Simulation summary

OsO4 in I-42m, no. 121, P = 2 GPa / r²SCAN+D3(BJ) / mean electron effective mass 1.72 m_e
NbSn2Se6 in C2/m, at 0.5 GPa / r²SCAN+D3(BJ) / longest distance from Nb to its first shell of neighbours 2.621 Å / change in volume -1.649 %
ordered Al0.2Sc0.8N in R-3m, no. 166 / PET-OMat-S (machine-learned potential) (remark: without LO-TO splitting) / highest zone-center phonon frequency 668 cm-1
CsRb2AsO4 in I-42m, no. 121 / DFT-HSE06 / calculated band gap 4.91 eV
BeHg6Te7 in R3, no. 146 / DFT-PBEsol / lattice constant a 11.92 Å / lattice constant c 11.04 Å / density 7.726 g/cm³ / mean distance to the nearest neighbour 2.679 Å
W4Ru2CoCu in Amm2, -2% uniaxial strain along [001] / DFT-PBEsol (remark: doubtful) / energy relative to the unstrained cell 5.423 meV/atom
Fe2V2O7 in C2/c, no. 15 / PET-OMat-S (machine-learned potential) / volume 14.5 Å³/atom
Mg2ZnS2Te in Cmc21 / DFT-r2SCAN / formation energy -1.23 eV/atom
Li2Se in Pn-3m, no. 224 / DFT-HSE06 (remark: doubtful: the cell is unstable against strain in DFT) / elastic constant C11 18.04 GPa / elastic constant C12 22.03 GPa / elastic constant C44 5.96 GPa
Ni2Pd4Cu3In3 in P3m1, no. 156 / DFT-PBEsol / volume 14.4 Å³/atom
Ta4Ru5Ag in C2/m, no. 12 / DFT-PBEsol / bulk modulus 252 GPa
C7H3ClN2O2 in P-1, no. 2, P = 4.5 GPa / HSE06+D3(BJ) / calculated band gap 3.40 eV
BaCa5Ir2O12 in P1 / HLE16 / largest spin moment on one atom 1.533 μB
C8H6Br2N2 in Pca21 / PET-MAD-S 1.6+D3(BJ) (machine-learned potential) / formation energy -0.07 eV/atom
Cr2Os in Fd-3m, no. 227 / DFT-HSE06 (remark: doubtful: it includes the strain energy of another functional's geometry) / formation energy 0.75 eV/atom
C6H2Br2N2O in P212121, no. 19, P = 4 GPa / r²SCAN+D3(BJ) (remark: without LO-TO splitting) / highest zone-center phonon frequency 3243 cm-1
Ba5As2OTe in P4/mmm, no. 123 / MACE-MPA-0 (machine-learned potential) / bulk modulus 35 GPa
SnPtS4 in P-3m1, no. 164 / r²SCAN+D3(BJ) / volume 20.7 Å³/atom
MnFe4Co2Pt in I4/mmm, no. 139 / rVV10 / density of states within about 0.2 eV of the Fermi level 0.816 states/eV per atom / spin polarisation near the Fermi level -38.86 % / largest spin moment on one atom 2.791 μB / orbital moment of the most magnetic element 0.065 μB
CuC2N3 in Cmcm, no. 63, -1% [001] uniaxial strain / rev-vdW-DF2 / calculated smallest direct gap 2.381 eV
SrAg2Te2 in I4/mmm, no. 139 / HISS / volume 28.0 Å³/atom
Sr4Tl2Ge2BiAs in Pm, no. 6 / DFT-r2SCAN (remark: doubtful: it includes the strain energy of another functional's geometry) / formation energy -0.67 eV/atom
PdCo2NiGe4 in Pm, no. 6 / DFT (LDA) / calculated band gap 0.00 eV
ScAl3C3 in P63/mmc / GW (G₀W₀@HSE06) / calculated smallest direct gap 2.486 eV